Simulation summary

Within vdW-DF-cx, PdPt$_7$In$_4$ (P$\bar{1}$) is found to have an average DOS within approximately ±0.4 eV of the Fermi level of 0.374 states/eV per atom.
Within DFT-PBEsol, Al (R$\bar{3}$m) is found to have an average DOS within approximately ±0.4 eV of the Fermi level of 0.250 states/eV per atom and a highest Γ-point phonon frequency of the simulation cell of 420.8 1/cm.
Within DFT-HSE06, Zr8CuRuRh2 (I4/mmm) is found to have an average DOS within approximately ±0.4 eV of the Fermi level of 0.554 states/eV per atom.
Within DFT-r2SCAN, HfNbRuZn (I4/mmm) is found to have an average DOS within approximately ±0.4 eV of the Fermi level of 0.733 states/eV per atom, a highest Γ-point phonon frequency of the simulation cell of 218.0 1/cm and an energy relative to the composition-weighted average of Hf$_2$RuZn and Nb$_2$RuZn in their P4/mmm forms of 51.13 meV per atom.
Within DFT-r2SCAN, MgCdSc$_8$Zr$_2$ (I4/mmm) is found to have an average DOS within approximately ±0.4 eV of the Fermi level of 1.324 states/eV per atom, a highest Γ-point phonon frequency of the simulation cell of 265.8 1/cm and an energy relative to the composition-weighted average of MgSc$_4$Zr and CdSc$_4$Zr in their P4/mmm forms of -4.354 meV per atom.
Within vdW-DF3-opt2, Ti$_2$SiGeTe$_2$ (P$\bar{4}$m2) (remark: doubtful: it relaxed to a cell whose proportions differ from the given one's by over 8%) is found to have an average DOS within approximately ±0.4 eV of the Fermi level of 0.351 states/eV per atom and an energy relative to the composition-weighted average of TiGeTe and TiSiTe in their P4/nmm forms of 5.326 meV per atom.
SrRu$_2$Ge$_2$ (I4/mmm) was studied in r2SCAN+D3(BJ), where its average DOS within approximately ±0.4 eV of the Fermi level equals 0.448 states/eV per atom.
Within LAK, Nb$_6$PtAu (Pm$\bar{3}$) is found to have an average DOS within approximately ±0.4 eV of the Fermi level of 1.024 states/eV per atom.
Within r2SCAN+SOC, BaRh2Zn (C2/m) is found to have an average DOS within approximately ±0.4 eV of the Fermi level of 0.691 states/eV per atom.
Within DFT (LDA), NbRhCo$_2$Ni$_2$ (Imm2) is found to have an average DOS within approximately ±0.4 eV of the Fermi level of 1.462 states/eV per atom, a spin polarization near E$_F$ of -20.65 % and a largest on-site spin moment of 0.660 μB.
Fe$_6$CoNi$_2$Pd$_3$ (C2/m) was studied in DFT-r2SCAN, where its average DOS within approximately ±0.4 eV of the Fermi level equals 0.681 states/eV per atom, its spin polarization near E$_F$ equals -64.01 %, its Voigt–Reuss–Hill shear modulus equals 65.90 GPa, its isotropic Young's modulus in the Voigt–Reuss–Hill (VRH) scheme equals 176.1 GPa, its highest Γ-point phonon frequency of the simulation cell equals 301.6 1/cm and its largest on-site spin moment equals 3.143 μB.
FeIr$_3$ (P4/mmm) (+1.2% isotropic strain within the (110) plane) was studied in DFT (LDA), where its average DOS within approximately ±0.4 eV of the Fermi level equals 1.116 states/eV per atom and its largest on-site spin moment equals 2.304 μB.
NiCuSn$_2$ (P$\bar{3}$m1) was studied in DFT-r2SCAN, where its average DOS within approximately ±0.4 eV of the Fermi level equals 0.411 states/eV per atom.
Within WC, VPd3 (Pm-3m) is found to have an average DOS within approximately ±0.4 eV of the Fermi level of 1.046 states/eV per atom, a spin polarization near E$_F$ of 75.09 % and a largest on-site spin moment of 1.333 μB.
Within DFT (LDA), La$_6$N$_4$TeS (C2/m) is found to have an average DOS within approximately ±0.4 eV of the Fermi level of 0.211 states/eV per atom.
Within v2-sregTM, TaS2 (R-3m) is found to have an average DOS within approximately ±0.4 eV of the Fermi level of 0.468 states/eV per atom.
NbRu$_3$ (R$\bar{3}$m) was studied in DFT (LDA), where its average DOS within approximately ±0.4 eV of the Fermi level equals 1.073 states/eV per atom.
Within rMGGAC, La$_6$As$_2$SbBi$_3$ (C2/m) is found to have an average DOS within approximately ±0.4 eV of the Fermi level of 0.120 states/eV per atom.
Within r2SCAN+rVV10, Co$_4$AlIn$_2$Ge (Pmmm) is found to have an average DOS within approximately ±0.4 eV of the Fermi level of 0.493 states/eV per atom, a spin polarization near E$_F$ of -8.29 % and a largest on-site spin moment of 0.885 μB.
Within DFT-PBEsol, WAlS$_4$ (C2/m) is found to have an average DOS within approximately ±0.4 eV of the Fermi level of 0.191 states/eV per atom.
Within DFT (LDA), HfVO4 (I41md) is found to have an average DOS within approximately ±0.4 eV of the Fermi level of 0.396 states/eV per atom, a spin polarization near E$_F$ of 81.82 % and a largest on-site spin moment of 0.771 μB.
Within DFT-r2SCAN, Sr$_2$Zn$_3$HgAl$_4$ (Amm2) is found to have an average DOS within approximately ±0.4 eV of the Fermi level of 0.335 states/eV per atom, a highest Γ-point phonon frequency of the simulation cell of 262.6 1/cm and an energy relative to the composition-weighted average of SrZn$_2$Al$_2$ and SrHg$_2$Al$_2$ in their I4/mmm forms of -6.631 meV per atom.
Al$_5$Sb$_3$O$_3$ (Pmm2) was studied in SOGGA, where its average DOS within approximately ±0.4 eV of the Fermi level equals 0.147 states/eV per atom.
Within DFT-r2SCAN, Nb2VBi (P4/mmm) is found to have an average DOS within approximately ±0.4 eV of the Fermi level of 0.659 states/eV per atom and a highest Γ-point phonon frequency of the simulation cell of 263.4 1/cm.